Compound; Space group; Theory; Result
orthorhombic K2InLiTeSe; I2_12_12_1, orthorhombic; hybrid DFT (HSE06); calculated lowest direct band-gap energy E_dir 0.810 eV
tetragonal CaCuSi3; I4mm, tetragonal; optB86b-vdW; E_form -0.29 eV per atom